DFT results

MoCl5 on the TiN(111) surface passivated by a complete layer of NH where the next N layer would be, adsorbed without dissociation, 1.08/nm² / rev-vdW-DF2 (remark: not checked against measurements; an idealized termination) / electronic adsorption energy ΔE_ads, exothermic negative -1.87 eV
bare NiAl(110), F atom (bonded to Si; one of 2 alike) of intact adsorbed SiF4, coverage 1.08 per nm² / r2SCAN+rVV10 (remark: partly dissociated, with a bond stretched by over 18%) / fluorine–silicon bond length 1.59 Å / height above the topmost non-hydrogen atom of the adsorbate-free surface 2.9 Å
SiHOC(CH3)(CHC(CH3)(O))* → SiH* + acac* on Ni(111), acac: acetylacetonate / optB88-vdW//rev-vdW-DF2 (remark: the same calculation in rev-vdW-DF2 missed its lab check) / activation energy (Ea) relative to the adsorbed reactant state 0.70 eV
GeO2 on Ge(110), O atom (bonded to 2 Ge at 1.74 Å with an angle of 143°; 5.6 Å into the amorphous GeO2 from the interface) in a stack / HSE06 hybrid DFT (remark: one small model of the interface) / IAO partial charge on O in the ground state -0.85 e
Cu on Se's site in free-standing monolayer 2H-WSe2 / rev-vdW-DF2 (remark: such values missed their lab check) / ε(0/+) − Ev 0.39 eV / Ec − ε(0/+) 1.21 eV / vacuum-aligned ε(+1/0) -4.92 eV / ε(-/0) − Ev 1.38 eV / Ec − ε(-/0) 0.22 eV / vacuum-aligned ε(0/-1) -3.93 eV
dangling bond on an As atom bonded to three Ga, near the HfO2–GaAs(110) interface, 0.9 Å into the GaAs from interface 1, the upper (110) face of GaAs against HfO2, Fermi level at the VBM of GaAs, against H2 molecules / HSE06 hybrid DFT (remark: one site in one model; not checked against measurements) / formation energy relative to the H-passivated site (q = -1) 0.13 eV
a-In–Ga–Zn–O with cation ratio In:Ga:Zn = 2:3:1, O atom (bonded to 1 In, 2 Ga and 1 Zn; 2.73 Å from the defect) at an O vacancy (charge 0; the missing O was bonded to 1 In and 2 Ga; nearest metals Ga at 1.5 Å, Ga at 1.5 Å, In at 2.3 Å, Ga at 2.7 Å and Ga at 3.5 Å) / r2SCAN meta-GGA (remark: not checked against measurements; a learned potential made the glass; with the core hole its sign may differ) / initial-state contribution to the O 1s binding energy shift from the average over O atoms in the defect-free film 0.37 eV / O 1s BE shift (initial state only, same atom, defective minus pristine) -0.04 eV
reactant complex of the gas-phase reaction Hf(N(CH3)2)4 + Si(OH)(NH2)3 → Hf(OSi(NH2)3)(N(CH3)2)3 + HN(CH3)2, singlet; second reactant: a molecular model of a silanol on nitride; surface modeled: silicon nitride / r2SCAN-D4//ωB97X-D3(BJ) (remark: not checked against measurements) / enthalpy minus the summed enthalpies of the isolated reactants, all at 298 K -63.9 kJ mol⁻¹
Cu2O(100) with 5.6 bridging OH per nm² (a model of copper's native oxide), HfI4 adsorbed, 1.43 nm² cell / HSE06-D3(BJ)//r2SCAN+rVV10 (remark: not checked against measurements; includes a rearrangement of the surface) / energy change on adsorption of the intact molecule (negative if bound) -2.29 eV
surface decomposition of MoBr3* to MoBr2* + Br* on the Si termination of tetragonal-phase MoSi2(112) / optB88-vdW//rev-vdW-DF2 (remark: the same calculation in rev-vdW-DF2 missed its lab check) / activation energy (Ea) relative to the adsorbed reactant state 0.07 eV
4H-SiC, F in an interstitial position (F(i)), 4H polytype, charge +1, atom: Si with 1 F at 1.68 Å and 3 C at 1.83 to 1.85 Å, 1.7 Å from the defect / r2SCAN meta-GGA / ground-state q_Bader(Si) 2.83 e / shift in the QTAIM atomic charge of Si from its value in the defect-free crystal 0.09 e
amorphous SiO2 surface bearing 4.1 OH per square nanometre, etch step (*O)3SiF + HF(g) + HF(g) → (*O)2SiF2 + *OH + HF(g) (HF breaking the Si-O back bond, with a second HF as the proton's relay), initial bond lengths at one Si site: Si–F 1.59 Å, Si–O 1.60, 1.62, 1.63 Å, cell area 1.45 nm² / r2SCAN+rVV10 (remark: one patch of a glass that a learned potential made; one site of one small amorphous model; the reference surface relaxed to a lower form; the surface is metastable, as it has a lower form) / q_Bader(Si, reacting atom) at the TS 3.37 e / q_Bader(O, reacting atom) at the TS -1.59 e
gaseous GeH(SiH3)⁻, doublet, anion of: hydrido(silyl)germanium / ωB97X-D3(BJ) / distance between the central Ge atom and a coordinating H atom 1.609 Å / germanium–silicon distance 2.405 Å / angle between the Ge–H and Ge–Si bonds 90 deg
Si(CH3)2(OCH(CH2N(CH3)2)(CH3)) adsorbed on Cu(111) / rev-vdW-DF2 / nearest surface Cu distance from adsorbate N 2.33 Å / nearest surface Cu distance from adsorbate O 2.16 Å / nearest surface Cu distance from adsorbate Si 2.34 Å / C–C bond length in the adsorbate 1.53 Å / max. C-N bond length (adsorbate) 1.48 Å / d(C–O) in the adsorbate 1.44 Å
cleavage of bromine from surface-bound AlBrCl2, with AlCl2 and Br both staying adsorbed, on Al3Ta(110) terminated by aluminum / harmonic transition-state theory on rev-vdW-DF2 (remark: this method missed its lab check on barriers) / decadic logarithm of the forward rate coefficient in s⁻¹ at 200 °C 7.9 / decadic logarithm of the forward rate coefficient in s⁻¹ at 300 °C 8.8 / decadic logarithm of the forward rate coefficient in s⁻¹ at 400 °C 9.4 / log10 of the site-normalized backward rate constant in s⁻¹ at unit coverages, 300 °C 11.5 / log10 of the reaction probability per gas-surface collision at 300 °C 0.0
the reaction AlH(iPr-amd)* → Al(iPr-amd)* + H* on Al/Co-terminated CoAl(110), iPr-amd: N,N'-diisopropylacetamidinate / optB88-vdW//rev-vdW-DF2 (remark: this method puts whole depositions too far uphill) / ΔE_rxn (species adsorbed separately) -0.01 eV
corundum (Al2O3), O vacancy (VO), charge -1, spin 1/2, about C1 symmetry, nucleus: O with 4 Al at 1.81 to 2.02 Å, 4.29 Å from the atom with the most spin / r2SCAN on HSE06 geometries (remark: this charge is never the stable one; in a test radical the isotropic part was over 25% off the all-electron value) / ¹⁷O A_iso -83.1 MHz / anisotropic ¹⁷O hyperfine coupling constant b (A∥ = a + 2b) -6.89 MHz
polar orthorhombic (Pca21) ZrO2 with Y on 6.25% of the cation sites and compensating vacancies on 1.56% of the O sites, (111) film at -2% biaxial strain, one quasi-random Zr30Y2O63 cell, uniform polarization reversal with oxygen crossing the cation planes, through Pbcm / DFT-LDA (remark: not checked against measurements) / polarization switching barrier 121.1 meV per formula unit / end-point energy difference of the switching path (final minus initial) at fixed dopant arrangement 7.0 meV per formula unit / Psp (half the switching charge along c) 66.6 μC cm⁻²
cubic BP (space group F-43m), Frank partial at the edge of a vacancy-type faulted loop, Burgers vector 1/3⟨111⟩, line along ⟨110⟩, fault plane (111), core structure: 5/7 ring, with every atom fourfold, dipole array with cores 13 Å apart / r2SCAN meta-GGA (remark: not checked against measurements) / minimum Voronoi atomic volume deviation from the bulk value in the B dislocation core -12.3 % / most positive relative deviation of an atom's Voronoi cell volume from its bulk value at the B core 11.6 %
rock salt Ga0.75Sc0.25N with In on 2.08% of the cation sites, stress-free, one quasi-random Ga35Sc12InN48 cell / r2SCAN+rVV10 / volume per cation site 19.87 Å3
clean Ru(0001), reaction [C6H6N]* + Ru(dmbd)(CO)3 → [C6H6N]Ru(dmbd)(CO)2* + CO (Ru(dmbd)(CO)3 = tricarbonyl(2,3-dimethylbutadiene)ruthenium) at a full inhibitor layer of aniline (bound by aniline → C6H6N* + ½ H2; 1.9 per nm²), lateral cell area 1.57 nm², under 10 Pa of gas / transition-state theory on optB88-vdW//r2SCAN+rVV10 (remark: not checked against measurements; from a constrained structure, not a true saddle; with estimated vibrations) / log10 k_fwd (k_fwd in s⁻¹, adsorbed reactant) at 250 °C 5.7
rock salt AlN with Sc on 37.5% of the cation sites, stress-free, one quasi-random Al30Sc18N48 cell / DFT-LDA (remark: the same calculation in r2SCAN+rVV10 missed its lab check) / E − Ewz -21.5 meV per formula unit
monoclinic ZrO2 (space group P21/c), Mn(i) diffusion, path: the lowest for long-range travel along one line, charge +3 / r2SCAN meta-GGA (remark: a rival form or path lies close; the supercell may bias an open shell's anisotropy; it may have changed its form; not checked against measurements) / Em at +2% biaxial (001) in-plane strain 2.656 eV
initially bare monoclinic HfO2(-111), then modified (O replaced by 2 Br: 3.1 per nm²), recoil ejection of Br from the surface, bromine at the very top of the slab, attached through 1 Br–Hf bond, recoiling perpendicularly outward, 0 K, 1.31 nm² cell / r2SCAN+rVV10 on r2SCAN geometries (remark: not checked against measurements) / neutral Br removal energy at frozen geometry 5.09 eV